Calculated properties

formula; theory; computed smallest direct gap [eV]
cubic perovskite calcium zirconate; RPBE; 3.615